formula; space group; system; method; remark; E_f(q = +1, EF = E_VBM) [eV]; E_f(q = -1, EF = E_VBM) [eV]
La3CuGeSe7; P63; interstitial H, in the growth that favours it most; r2SCAN+rVV10 with HSE06 band edges; further charges may be stable; 0.81; 2.89